Simulation summary

Ga4TeSeS2 in P3m1, no. 156, Te-site Sb, sublattice concentration 1/4; LDA (remark: doubtful: the moment doesn't fit the electron count, so bands are partly filled on this k-mesh); total spin magnetic moment of the cell: 0.555 μB; maximum local spin moment: 0.214 μB
TiO2 in P6422, F substituting for O, 5.56% F; r2SCAN; total spin magnetic moment of the cell: 1 μB; maximum local spin moment: 0.210 μB
ordered AlP0.5As0.5 in P3m1, no. 156, neutral As-site vacancy (site 2 of 3), 48 atoms per supercell; r2SCAN (remark: doubtful: the moment doesn't fit the electron count, so bands are partly filled on this k-mesh); total spin magnetic moment of the cell: 0.778 μB; maximum local spin moment: 0.060 μB
WMo3S4Se4 in P3m1, no. 156, Mo-site Ta (site 1 of 3), sublattice concentration 1/9; PBE+D3(BJ) (remark: doubtful); total spin magnetic moment of the cell: 0.172 μB; maximum local spin moment: 0.044 μB
MgCd2Hg3S6 in Cm, no. 8, neutral Hg-site vacancy (site 1 of 2), 36 atoms per supercell; AM05 (remark: doubtful); total spin magnetic moment of the cell: 0.002 μB
Cs2LiCl3 in P2_1/m, no. 11, Cl-site Te (7-fold site), sublattice concentration 1/12; LDA; total spin magnetic moment of the cell: 1 μB; maximum local spin moment: 0.348 μB
ordered Ba0.5Sr0.5F2 in R-3m, no. 166, Ba-site K, sublattice concentration 1/4; optB88-vdW (remark: doubtful); total spin magnetic moment of the cell: 1 μB
PbSn4Se5 in I4/mmm, As substituting for Se (next to 4 Pb and 2 Sn), 20% As; HSE06 (remark: doubtful); total spin magnetic moment of the cell: 0.006 μB; maximum local spin moment: 0.001 μB
Hg4Se3Te in P3m1, Ag substituting for Hg (site 1 of 4), 1 in 16; PBEsol (remark: doubtful: the moment doesn't fit the electron count, so bands are partly filled on this k-mesh); total spin magnetic moment of the cell: 0.563 μB; maximum local spin moment: 0.059 μB
CdZnSeTe in R3m, no. 160, neutral Cd-site vacancy, 28 atoms per supercell; PBE+D4 (remark: doubtful); total spin magnetic moment of the cell: 0.000 μB
Ga3AlP2As2 in Pmm2, Cd substituting for Ga (site 1 of 3), 8.33% Cd; LDA (remark: doubtful); total spin magnetic moment of the cell: 0.003 μB; maximum local spin moment: 0.000 μB
Ge2SiN4 in I-42d, no. 122, Ge-site Al, sublattice concentration 1/8; PBE+D3; total spin magnetic moment of the cell: 1 μB; maximum local spin moment: 0.087 μB
beta-silicon carbide, C-site P, x_P = 6.25%; HSE06 (remark: doubtful); total spin magnetic moment of the cell: 0.250 μB; maximum local spin moment: 0.005 μB
copper(I) iodide in R3m, no. 160, Cu-site Zn (site 4 of 4), x_Zn = 25%; LDA+U (remark: doubtful); total spin magnetic moment of the cell: 0.013 μB; maximum local spin moment: 0.004 μB
YSc2InN4 in I-4m2, no. 119, In-site Zn, doped at 1 in 5, biaxially strained by -0.75% in the (001) plane; r2SCAN+D3(BJ) (remark: doubtful); total spin magnetic moment of the cell: 0.269 μB; maximum local spin moment: 0.030 μB
Ge3Si3N8 in Imm2, Ga substituting for Ge (6-fold site), 1 in 6; AM05 (remark: doubtful); total spin magnetic moment of the cell: 0.001 μB; maximum local spin moment: 0.000 μB